crystal  case  theory  remark  result
hydrogen-covered silicon (001) 2×1 surface  reaction SiHCl(g) + H* → SiH2Cl* (insertion in a surface bond) at a surface Si atom, 2.36 nm² cell  rev-vdW-DF2//r2SCAN+rVV10  not checked against measurements  adsorption energy before reaction (negative if bound) -0.81 eV; reaction energy (from the separated reactants to the product) -2.25 eV
low-density a-InGaZnO4 (ρ = 4.75 g/cm³)  In atom (bonded to 6 O; 2.53 Å from the defect) at interstitial H (charge +1; as a hydroxyl; nearest metals In at 2.5 Å, In at 2.6 Å, In at 2.7 Å, Zn at 2.9 Å and Ga at 3.2 Å)  LAK on r2SCAN geometries  such values missed their lab check, which had only other elements; a learned potential made the glass  quadrupole coupling C_Q of ¹¹⁵In 236 MHz
elementary step CF3* + * → CF2* + F* on Rh(111)  -  harmonic transition-state theory on rev-vdW-DF2  this method missed its lab check on barriers  log10 of the forward rate constant in s⁻¹ (200 °C) 9.2; log10 of the forward rate constant in s⁻¹ (300 °C) 9.8; log10 of the forward rate constant in s⁻¹ (400 °C) 10.3; log10 of the backward rate constant in s⁻¹ (300 °C, per site at unit coverages) 8.6
cubic Laves phase Zn2Hf  -  rev-vdW-DF2  not checked against measurements  harmonic enthalpy of formation at 298 K -0.213 eV/atom